Simulation summary

Calculations on the vapor-phase conversion of SiF4 and CH3 into SiF3 and CH3F by an abstraction mechanism with r2SCAN-D4//ωB97X-D3(BJ) (remark: the same calculation in ωB97M-V missed its lab check on activation energies) yield an activation enthalpy at 298 K (from separated reactants, doublet path) of 248.7 kJ/mol.
Calculations on the gas-phase reaction MoCl4 + SiH4 → MoHCl3 + SiH3Cl with ωB97M(2)//PBE0-D3(BJ) (remark: not checked against measurements; oxidative addition wasn't searched) yield an activation enthalpy at 298 K (one step, from separated reactants) of 96.4 kJ/mol.
Calculations on the gas-phase oxidative addition Ru(Me-amd)2(CO) + NH3 → RuH(Me-amd)2(NH2)(CO) (Me-amd: N,N'-dimethylacetamidinate) with ωB97M-V//ωB97X-D3(BJ) (remark: this method missed its lab check on activation energies) yield an activation enthalpy at 298 K (from separated reactants, singlet path) of 89.0 kJ/mol.
With PBE0-D3(BJ), we obtain for the gas-phase reaction AlHMe2 + NH3 → AlMe2(NH2) + H2 (remark: not checked against measurements; the barrier from the reactants' complex may be much higher) an activation enthalpy at 298 K (one step, from separated reactants) of -10.0 kJ/mol and an activation entropy at 298 K and 1 bar (one step, from separated reactants) of -154 J/(mol K).
With ωB97M(2)//PBE0-D3(BJ), we obtain for the gas-phase reaction SiH3(NEt2) + NH3 → SiH2(NH2)(NEt2) + H2 (remark: not checked against measurements; the barrier from the reactants' complex may be much higher) an activation enthalpy at 298 K (one step, from separated reactants) of 147.7 kJ/mol.
Calculations on the gas-phase abstraction pathway from SnCl4 + H to SnCl3 + HCl with PW6B95-D3(BJ)//ωB97X-D3(BJ) (remark: the same calculation in ωB97M-V missed its lab check on activation energies) yield an activation enthalpy at 298 K (from separated reactants, doublet path) of 15.4 kJ/mol.
Calculations on the gas-phase reaction Zr(OEt)4 + NH3 → Zr(NH2)(OEt)3 + EtOH with ωB97M(2)//PBE0-D3(BJ) (remark: not checked against measurements; the saddle lies below the separated products; the barrier from the reactants' complex may be much higher) yield an activation enthalpy at 298 K (one step, from separated reactants) of 38.8 kJ/mol.
Calculations on the gas-phase reaction Rh(iPr-amd)(CO)2 + NH3 → Rh(NH2)(CO)2 + HiPr-amd (iPr-amd: N,N'-diisopropylacetamidinato) with ωB97M(2)//PBE0-D3(BJ) (remark: not checked against measurements; the saddle lies below the separated products; the barrier from the reactants' complex may be much higher) yield an activation enthalpy at 298 K (one step, from separated reactants) of 13.2 kJ/mol.
Calculations on the gas-phase protolysis Ni(CH2CHCH2)2 + HCl → Ni(CH2CHCH2)Cl + CH3CHCH2 with ωB97M-V//ωB97X-D3(BJ) (remark: this method missed its lab check on activation energies) yield an activation enthalpy at 298 K (from separated reactants, singlet path) of 40.7 kJ/mol.
Calculations on the gas-phase reaction SeH(NHtBu) → SeH(NH2) + Me2C=CH2 with CCSD(T)//PBE0-D3(BJ) (remark: not checked against measurements) yield an activation enthalpy at 298 K (one step) of 259.8 kJ/mol.
Calculations on the gas-phase reaction Sc(Me-amd)3 → Sc(Me-amd)2(CH3) + CH3NCNCH3 (Me-amd: N,N'-dimethylacetamidinate) with r2SCAN-D4//PBE0-D3(BJ) (remark: the same calculation in ωB97M-V missed its lab check on main-group barriers; the saddle lies below the separated products; a bond opens before this saddle, over an unknown barrier) yield an activation enthalpy at 298 K (one step) of 230.6 kJ/mol.
Calculations on the gas-phase reaction As(OEt)3 → As(OH)(OEt)2 + C2H4 with CCSD(T)//PBE0-D3(BJ) (remark: not checked against measurements) yield an activation enthalpy at 298 K (one step) of 250.1 kJ/mol.